DFT results

GeNbO4 in P-1 | DFT (r2SCAN) | E_f -2.33 eV per atom
HfRuTaO7 in P21/c, no. 14 | r2SCAN+rVV10 | highest magnetic moment on any atom 1.06 μB | net magnetization 0.00 T | energy by which FM order is favored over the best competing order -147.6 meV per magnetic atom
VCrGaN in Pnma, no. 62, double counting: following, bands: r2scan, kelvin: 600 | r2SCAN+DMFT at 600 K, paramagnetic | charge gap of the paramagnetic DMFT solution 0.0 eV | long-lived local magnetic moment (DMFT) 1.50 μB | instantaneous on-site magnetic moment m_inst (DMFT) 2.45 μB
WN2O7 in P-1, no. 2 | r2SCAN+rVV10 | magnetization M 0.00 μB per atom
Ta7Si in C2/m | DFT (r2SCAN) | volume 17.5 Å³ per atom
LiBa3Sc2GaAs2O5 in I-4m2, no. 119, (001) surface plane | DFT (r2SCAN) (remark: may be polar) | surface energy γ 0.95 J m⁻²
Fe4Ti3O12 in C2/m, no. 12 | r2SCAN+U | E_f -2.42 eV per atom
ZrFeSb in F-43m, j: 0.41, double counting: fixed, bands: r2scan, kelvin: 600 | r2SCAN+DMFT at 600 K with J = 0.41 eV and a fixed double counting, paramagnetic | charge gap of the paramagnetic DMFT solution 0.0 eV | largest long-time local moment (z component, paramagnetic DMFT) 0.70 μB | largest equal-time local moment ⟨m_z²⟩^(1/2) from dynamical mean-field theory (DMFT) 1.66 μB
Sr2HfS4 in Pbam, no. 55 | hybrid DFT (HSE06) | calculated E_g 2.39 eV
Ga6AlAs7 in R3 | DFT (r2SCAN) | modulus of rigidity (G) 47 GPa | elastic modulus 117 GPa
Mg4(BH4)(BO3)2F in C2 | r2SCAN+rVV10 | volume 13.5 Å³ per atom
HfTe3 in P21/m, no. 11 | rev-vdW-DF2 | magnetization M 0.00 μB per atom